First-principles data

- Co(CH3N(CH2)CH2CH2N(CH3)CH3)Cl2 adsorbed on the Si-terminated CoSi2(111) surface: rev-vdW-DF2 (remark: this method missed its lab check) E_form (ref. Co(s), CH4(g), NH3(g), HCl(g), H2(g)) 3.15 eV